C (Fd-3m), N on C's site next to a vacancy of C, charge -2, nearly C3v symmetry by RPBE at r²SCAN's lattice => mean distance from N to 3 C neighbours (for the defect's N) 1.474 Å